Simulation summary

* gas-phase dissociative electron attachment e⁻ + SeMe → Se + CH3⁻: ωB97M-V//ωB97X-D3(BJ) (remark: not checked against measurements) thermodynamic energy threshold E_thr at 0 K 2.64 eV
* the gas-phase dissociative ionization e⁻ + W(OH) → W + OH⁺ + 2 e⁻: r2SCAN-D4//ωB97X-D3(BJ) (remark: not checked against measurements; includes a large, rough spin-orbit shift; a ground state's spin is unsure) thermodynamic energy threshold E_thr at 0 K 17.02 eV
* gas-phase dissociative electron attachment e⁻ + Mo(NtBu)Me2 → Mo(NtBu)Me⁻ + CH3: PBE0-D3(BJ)//ωB97X-D3(BJ) (remark: not checked against measurements) thermodynamic energy threshold E_thr at 0 K 1.94 eV
* production of CF3⁻ plus TeCl by dissociative attachment of a free electron to vapor-phase Te(CF3)Cl: CCSD(T)//ωB97X-D3(BJ) (remark: not checked against measurements) thermodynamic energy threshold E_thr at 0 K 0.31 eV
* gas-phase electron-impact dissociative ionization CF + e⁻ → C⁺ + F + 2e⁻: CCSD(T)//ωB97X-D3(BJ) (remark: not checked against measurements) thermodynamic energy threshold E_thr at 0 K 16.81 eV
* ion-pair production in the gas phase (e + GaF2(OH) → GaF(OH)⁺ + F⁻ + e): r2SCAN-D4//ωB97X-D3(BJ) (remark: not checked against measurements) thermodynamic energy threshold E_thr at 0 K 10.45 eV
* the gas-phase dissociative ionization e⁻ + WCl3Br2 → WCl3Br + Br⁺ + 2 e⁻: PBE0-D3(BJ)//ωB97X-D3(BJ) (remark: not checked against measurements) thermodynamic energy threshold E_thr at 0 K 13.89 eV
* gas-phase DEA reaction PHBr + e⁻ → PH⁻ + Br: ωB97M-V//ωB97X-D3(BJ) (remark: not checked against measurements) thermodynamic energy threshold E_thr at 0 K 1.71 eV
* gas-phase dissociative electron attachment e⁻ + SiH3Et → SiH3 + C2H5⁻: r2SCAN-D4//ωB97X-D3(BJ) (remark: not checked against measurements) thermodynamic energy threshold E_thr at 0 K 3.67 eV
* the gas-phase dissociative electron attachment e⁻ + Mg(OEt)2 → Mg(OEt) + OEt⁻: ωB97M-V//ωB97X-D3(BJ) (remark: not checked against measurements) thermodynamic energy threshold E_thr at 0 K 2.48 eV
* gas-phase dissociative electron attachment e⁻ + SiH2(NEt2) → SiH(NEt2) + H⁻: B2GP-PLYP-D3(BJ)//ωB97X-D3(BJ) (remark: not checked against measurements) thermodynamic energy threshold E_thr at 0 K 1.61 eV
* the gas-phase ion-pair formation e⁻ + P(OMe) → P⁻ + OCH3⁺ (rearranged) + e⁻: PBE0-D3(BJ)//ωB97X-D3(BJ) (remark: not checked against measurements) thermodynamic energy threshold E_thr at 0 K 9.82 eV
* gas-phase dissociative ionization e⁻ + SiMe(NH2)3 → Si(NH2)3 + CH3⁺ + 2 e⁻: r2SCAN-D4//ωB97X-D3(BJ) (remark: not checked against measurements) thermodynamic energy threshold E_thr at 0 K 13.82 eV
* gas-phase dissociative ionization e⁻ + iPrNH2 → CH3CHNH2 + CH3⁺ + 2 e⁻, parent molecule: isopropylamine: PBE0-D3(BJ)//ωB97X-D3(BJ) thermodynamic energy threshold E_thr at 0 K 13.33 eV
* gas-phase dissociative electron attachment e⁻ + AlMe(AsH3) → Al(AsH3)⁻ + CH3: B2GP-PLYP-D3(BJ)//ωB97X-D3(BJ) (remark: not checked against measurements) thermodynamic energy threshold E_thr at 0 K 2.41 eV
* gas-phase electron-impact dissociative ionization NbI + e⁻ → Nb⁺ + I + 2e⁻: ωB97M-V//ωB97X-D3(BJ) (remark: not checked against measurements; includes a large, rough spin-orbit shift; an atom's spin-orbit lowering may be too small) thermodynamic energy threshold E_thr at 0 K 9.69 eV
* gas-phase dissociative electron attachment e⁻ + Mo(iPrCp)H2 → Mo(iPrCp)H + H⁻: B2GP-PLYP-D3(BJ)//ωB97X-D3(BJ) (remark: not checked against measurements; a ground state's spin is unsure) thermodynamic energy threshold E_thr at 0 K 2.14 eV
* gas-phase dissociative electron attachment e⁻ + Ru(CO)3(tBu-dad) → Ru(CO)2(tBu-dad)⁻ + CO, tBu-dad: 1,4-di-tert-butyl-1,4-diazabutadiene: r2SCAN-D4//ωB97X-D3(BJ) (remark: not checked against measurements) thermodynamic energy threshold E_thr at 0 K -0.02 eV
* gas-phase dissociative ionization e⁻ + GaMe(OMe)2 → Ga(OMe)2 + CH3⁺ + 2 e⁻: r2SCAN-D4//ωB97X-D3(BJ) (remark: not checked against measurements) thermodynamic energy threshold E_thr at 0 K 13.10 eV
* the gas-phase dissociative electron attachment e⁻ + SeO2Cl → SeOCl + O⁻: PBE0-D3(BJ)//ωB97X-D3(BJ) (remark: not checked against measurements) thermodynamic energy threshold E_thr at 0 K 1.02 eV
* dissociative electron attachment to gas-phase GaO(OH) yielding O⁻ and Ga(OH): r2SCAN-D4//ωB97X-D3(BJ) (remark: not checked against measurements) thermodynamic energy threshold E_thr at 0 K 1.89 eV
* the gas-phase dissociative electron attachment e⁻ + AlMe2(NH3) → AlMe(NH3) + CH3⁻: CCSD(T)//ωB97X-D3(BJ) (remark: not checked against measurements) thermodynamic energy threshold E_thr at 0 K 2.22 eV
* the gas-phase dissociative electron attachment e⁻ + ZnEt(NCO) → ZnEt + NCO⁻: CCSD(T)//ωB97X-D3(BJ) (remark: not checked against measurements) thermodynamic energy threshold E_thr at 0 K 1.13 eV
* gas-phase dissociative ionization e⁻ + PH2(SMe) → PH(SMe)⁺ + H + 2 e⁻: CCSD(T)//ωB97X-D3(BJ) (remark: not checked against measurements) thermodynamic energy threshold E_thr at 0 K 10.74 eV